PET-MAD-S 1.6 (machine-learned potential) run on Li-Ca-Zr-Au compound LiCaZrAu (#216) finished: shear modulus (Hill average) = 25.96 GPa, Young's modulus (Hill average) = 68.69 GPa, elastic constant C11 = 100.6 GPa, elastic constant C12 = 46.86 GPa, elastic constant C44 = 25.36 GPa, Poisson's ratio (Hill average) = 0.323
PET-MAD-S 1.6 (machine-learned potential) run on GaB₂P₃ (#44) finished: shear modulus (Hill average) = 101.7 GPa, Young's modulus (Hill average) = 242.3 GPa, Poisson's ratio (Hill average) = 0.191, Vickers hardness (empirical estimate) = 15.36 GPa, longitudinal speed of sound in a polycrystal = 8.575 km/s, transverse speed of sound in a polycrystal = 5.298 km/s
PBEsol run on AgBiOTe (#129) finished: shear modulus (Hill average) = 34.81 GPa, Young's modulus (Hill average) = 90.55 GPa, elastic constant C11 = 127.8 GPa, elastic constant C12 = 64.36 GPa, elastic constant C13 = 52.60 GPa, elastic constant C33 = 97.14 GPa
rigid-ion Morse (force field) run on Zn6ZrO8 (Fm-3m) finished: shear modulus (Hill average) = 75.09 GPa, Young's modulus (Hill average) = 190.8 GPa, elastic constant C11 = 205.2 GPa, elastic constant C12 = 105.3 GPa, elastic constant C44 = 98.74 GPa, Poisson's ratio (Hill average) = 0.271
PET-OMat-S (machine-learned potential) run on Ca₂MoCuN₂ (calcium molybdenum copper nitride) (#47) finished: shear modulus (Hill average) = 45.37 GPa, Young's modulus (Hill average) = 115.0 GPa, Poisson's ratio (Hill average) = 0.267, longitudinal speed of sound in a polycrystal = 5.654 km/s, transverse speed of sound in a polycrystal = 3.186 km/s, elastic Debye temperature = 413.9 K
PET-OMAD-S (machine-learned potential) run on MoReSi (P-62m) finished: shear modulus (Hill average) = 80.11 GPa, Young's modulus (Hill average) = 218.4 GPa, elastic constant C11 = 371.0 GPa, elastic constant C12 = 231.5 GPa, elastic constant C13 = 208.6 GPa, elastic constant C33 = 359.5 GPa
MACE-MPA-0 (machine-learned potential) run on SrGaPO (#156) finished: shear modulus (Hill average) = 30.62 GPa, Young's modulus (Hill average) = 77.76 GPa, elastic constant C11 = 104.8 GPa, elastic constant C12 = 34.96 GPa, elastic constant C13 = 37.60 GPa, elastic constant C33 = 80.27 GPa
PET-OMAD-S (machine-learned potential) run on Cu2HgGeS2Se2 (Fmm2) finished: shear modulus (Hill average) = 22.78 GPa, Young's modulus (Hill average) = 61.53 GPa, Poisson's ratio (Hill average) = 0.350, longitudinal speed of sound in a polycrystal = 4.012 km/s, transverse speed of sound in a polycrystal = 1.925 km/s, elastic Debye temperature = 233.5 K
MACE-MPA-0 (machine-learned potential) run on Ca₂ScTaO₆ (calcium scandium tantalum oxide) (#123) finished: shear modulus (Hill average) = 84.91 GPa, Young's modulus (Hill average) = 215.9 GPa, elastic constant C11 = 259.3 GPa, elastic constant C12 = 125.1 GPa, elastic constant C13 = 81.10 GPa, elastic constant C33 = 321.7 GPa
PBEsol run on AgTl₂GaF₆ (silver thallium gallium fluoride) (#164) finished: shear modulus (Hill average) = 6.76 GPa, Young's modulus (Hill average) = 17.52 GPa, elastic constant C11 = 24.94 GPa, elastic constant C12 = 8.18 GPa, elastic constant C13 = 1.25 GPa
MACE-MPA-0 (machine-learned potential) run on Cd₅SSe₄ (#139) finished: shear modulus (Hill average) = 26.89 GPa, Young's modulus (Hill average) = 69.93 GPa, elastic constant C11 = 94.30 GPa, elastic constant C12 = 44.44 GPa, elastic constant C13 = 37.92 GPa, elastic constant C33 = 96.55 GPa
SevenNet-0 (machine-learned potential) run on Hf-Ta-Co-Ni compound HfTaCoNi (#38) finished: shear modulus (Hill average) = 31.40 GPa, Young's modulus (Hill average) = 89.36 GPa, Poisson's ratio (Hill average) = 0.423, longitudinal speed of sound in a polycrystal = 4.247 km/s, transverse speed of sound in a polycrystal = 1.552 km/s, elastic Debye temperature = 211.8 K
SevenNet-l3i5 (machine-learned potential) run on Ga₃Al₂N₄Sb (#160) finished: shear modulus (Hill average) = 39.70 GPa, Young's modulus (Hill average) = 105.9 GPa, elastic constant C11 = 226.1 GPa, elastic constant C12 = 91.69 GPa, elastic constant C13 = 45.16 GPa, elastic constant C33 = 163.6 GPa
MACE-MPA-0 (machine-learned potential) run on ZnAl2SnO6 (R3) finished: shear modulus (Hill average) = 85.14 GPa, Young's modulus (Hill average) = 221.2 GPa, elastic constant C11 = 341.0 GPa, elastic constant C12 = 151.6 GPa, elastic constant C13 = 95.42 GPa, elastic constant C33 = 298.0 GPa
PET-MAD-S 1.6 (machine-learned potential) run on FrAgCuPo₂ (#119) (remark: doubtful: it relaxed to a cell whose proportions differ from the given one's by over 8%) finished: shear modulus (Hill average) = 14.74 GPa, Young's modulus (Hill average) = 37.53 GPa, elastic constant C11 = 47.43 GPa, elastic constant C12 = 11.85 GPa, elastic constant C13 = 21.94 GPa, elastic constant C33 = 41.71 GPa
MACE-MPA-0+D3(BJ) (machine-learned potential) run on Ag₂TlBiI₄Br₂ (#1) finished: shear modulus (Hill average) = 4.04 GPa, Young's modulus (Hill average) = 11.18 GPa, Poisson's ratio (Hill average) = 0.385, longitudinal speed of sound in a polycrystal = 1.924 km/s, transverse speed of sound in a polycrystal = 0.832 km/s, elastic Debye temperature = 84.04 K
MACE-MPA-0 (machine-learned potential) run on Ir-Pd-In compound IrPdIn (#12) finished: shear modulus (Hill average) = 51.75 GPa, Young's modulus (Hill average) = 140.3 GPa, Poisson's ratio (Hill average) = 0.355, longitudinal speed of sound in a polycrystal = 4.079 km/s, transverse speed of sound in a polycrystal = 1.933 km/s, elastic Debye temperature = 254.2 K
PET-OMAD-S (machine-learned potential) run on Ga₂B₂As₃Sb (#8) finished: shear modulus (Hill average) = 51.08 GPa, Young's modulus (Hill average) = 127.5 GPa, highest zone-centre vibration of the computed cell = 610.5 cm⁻¹, Poisson's ratio (Hill average) = 0.247, Vickers hardness (empirical estimate) = 7.713 GPa, longitudinal speed of sound in a polycrystal = 5.215 km/s
PET-OMat-S (machine-learned potential) run on Na₂LaBiSe₂S₂ (#10) finished: shear modulus (Hill average) = 21.16 GPa, Young's modulus (Hill average) = 52.91 GPa, highest zone-centre vibration of the computed cell = 220.4 cm⁻¹, energy of mixing from Na2LaBiS4 and Na2LaBiSe4 in the P2/m structure = 20.36 meV/atom, Poisson's ratio (Hill average) = 0.250, longitudinal speed of sound in a polycrystal = 3.650 km/s
MACE-MPA-0 (machine-learned potential) run on LiZn2InSe4 (I-42m) finished: shear modulus (Hill average) = 19.97 GPa, Young's modulus (Hill average) = 51.89 GPa, elastic constant C11 = 56.67 GPa, elastic constant C12 = 34.24 GPa, elastic constant C13 = 35.95 GPa, elastic constant C33 = 63.92 GPa
PBEsol run on SrY₂Se₄ (strontium yttrium selenide) (#227) finished: shear modulus (Hill average) = 6.36 GPa, Young's modulus (Hill average) = 18.30 GPa, elastic constant C11 = 50.88 GPa, elastic constant C12 = 48.76 GPa, elastic constant C44 = 16.49 GPa
PBEsol run on KNaLiP (R3m) finished: shear modulus (Hill average) = 11.86 GPa, Young's modulus (Hill average) = 29.18 GPa, elastic constant C11 = 52.58 GPa, elastic constant C12 = 12.01 GPa, elastic constant C13 = 5.99 GPa, elastic constant C33 = 23.19 GPa
PBEsol run on Li₂CuVS₃Se (#8) finished: shear modulus (Hill average) = 8.34 GPa, Young's modulus (Hill average) = 21.63 GPa, highest zone-centre vibration of the computed cell = 493.7 cm⁻¹, energy of mixing from Cu3VS3Se and Li3VS3Se in the R3m structure = -4.264 meV/atom, Poisson's ratio (Hill average) = 0.297, longitudinal speed of sound in a polycrystal = 3.287 km/s
EAM (force field) run on ZrTa2W (P4/mmm) finished: shear modulus (Hill average) = 69.57 GPa, Young's modulus (Hill average) = 186.0 GPa, elastic constant C11 = 251.1 GPa, elastic constant C12 = 165.4 GPa, elastic constant C13 = 160.3 GPa, elastic constant C33 = 239.8 GPa
PET-MAD-S 1.6 (machine-learned potential) run on CsNa₂BiF₆ (cesium sodium bismuth fluoride) (#146) finished: shear modulus (Hill average) = 13.19 GPa, Young's modulus (Hill average) = 34.72 GPa, elastic constant C11 = 54.78 GPa, elastic constant C12 = 27.62 GPa, elastic constant C13 = 21.63 GPa, elastic constant C33 = 38.72 GPa
PET-OMAD-S (machine-learned potential) run on Sr-Mg-In-Zn compound SrMg₂InZn (#107) finished: shear modulus (Hill average) = 11.29 GPa, Young's modulus (Hill average) = 30.72 GPa, elastic constant C11 = 39.17 GPa, elastic constant C12 = 37.25 GPa, elastic constant C13 = 30.59 GPa, elastic constant C33 = 57.31 GPa
PBEsol run on In₄Al₃As₂Bi₅ (#160) finished: shear modulus (Hill average) = 17.43 GPa, Young's modulus (Hill average) = 46.02 GPa, elastic constant C11 = 67.07 GPa, elastic constant C12 = 32.27 GPa, elastic constant C13 = 27.09 GPa, elastic constant C33 = 77.45 GPa
HSE06+D3(BJ) run on SbAs₃O₄F₄ (#1) finished: shear modulus (Hill average) = 8.99 GPa, Young's modulus (Hill average) = 21.53 GPa, highest zone-centre vibration of the computed cell = 819.2 cm⁻¹, Poisson's ratio (Hill average) = 0.197
PET-MAD-S 1.6 (machine-learned potential) run on Sc4Ga2N (I4/mmm) finished: shear modulus (Hill average) = 50.36 GPa, Young's modulus (Hill average) = 125.4 GPa, elastic constant C11 = 175.1 GPa, elastic constant C12 = 52.10 GPa, elastic constant C13 = 40.06 GPa, elastic constant C33 = 132.8 GPa
PBEsol run on AlGaN2 (Pmn21) finished: shear modulus (Hill average) = 113.5 GPa, Young's modulus (Hill average) = 285.4 GPa, Poisson's ratio (Hill average) = 0.257, Vickers hardness (empirical estimate) = 17.14 GPa, longitudinal speed of sound in a polycrystal = 8.554 km/s
SevenNet-0 (machine-learned potential) run on Ba2AlBiO6 (Fm-3m) finished: shear modulus (Hill average) = 76.63 GPa, Young's modulus (Hill average) = 190.5 GPa, Poisson's ratio (Hill average) = 0.243, longitudinal speed of sound in a polycrystal = 5.617 km/s, transverse speed of sound in a polycrystal = 3.274 km/s, elastic Debye temperature = 447.6 K
PET-OMat-S (machine-learned potential) run on Ta-Nb-W-Ag compound Ta₃NbW₂Ag₂ (#25) finished: shear modulus (Hill average) = 62.76 GPa, Young's modulus (Hill average) = 168.7 GPa, Poisson's ratio (Hill average) = 0.344, longitudinal speed of sound in a polycrystal = 4.289 km/s, transverse speed of sound in a polycrystal = 2.093 km/s, elastic Debye temperature = 268.8 K